AlN, Hf incorporated on the Al sublattice adjacent to Zr incorporated on the Al sublattice, charge 0, spin 1, about Cs symmetry, nucleus: Al with 4 N at 1.87 to 1.92 Å, 4.67 Å from the atom with the most spin | PBEsol on HSE06 geometries (remark: the ground state is unsure) | ²⁷Al quadrupolar coupling constant: -4.37 MHz | N↑ − N↓ in the atom's Voronoi cell: 0.011 electrons
alpha-Al2O3 (space group R-3c), C incorporated on the O sublattice adjacent to C incorporated on the O sublattice, charge +1, spin 1/2, about C1 symmetry, nucleus: Al with 5 O at 1.83 to 2.06 Å and 1 C at 2.09 Å, 2.09 Å from the atom with the most spin | PBEsol on HSE06 geometries | ²⁷Al quadrupolar coupling constant: -6.74 MHz | N↑ − N↓ in the atom's Voronoi cell: 0.061 electrons